We ran DFT (r2SCAN) on a stack of amorphous HfO2 between TiN(111) electrodes with 5.2 more O per nm² (remark: one small model of the interface) and found that its Bader electrons gained by the electrode per unit interface area is -10.24 per nm².